Computed values

With PBE, we obtain for tetragonal SiSeH$_{2}$ (P4/mmm) an atomic volume of 13.9 A^3/atom.
Calculations on hexagonal WCu$_{5}$ (P6$_{3}$22) (at p = 12 GPa) with r²SCAN yield an atomic volume of 11.7 A^3/atom.
With r²SCAN, we obtain for Ti2BiAlO6 (P4/mmm) (at 7.5 GPa) an atomic volume of 11.5 A^3/atom.
Calculations on rhombohedral Ru$_{4}$Ge$_{3}$C (R3) with PET-OMat-S (machine-learned potential) yield an atomic volume of 13.8 A^3/atom.
Calculations on tetragonal Y$_{2}$PtZn (P4/mmm) ((001) biaxial strain, ε = +1%) with r²SCAN yield an atomic volume of 22.1 A^3/atom.
Calculations on orthorhombic BaPbZr$_{2}$O$_{6}$ (Pmm2) with r²SCAN yield an atomic volume of 14.8 A^3/atom.
Calculations on cubic FeIrNi$_{2}$ (Fm$\bar{3}$m) with PBE (remark: doubtful: a missing or small moment may come from starting with too little spin, or none) yield an atomic volume of 11.8 A^3/atom.
With WC, we obtain for rhombohedral BaHgF$_{4}$ (R$\bar{3}$m) an atomic volume of 16.8 A^3/atom.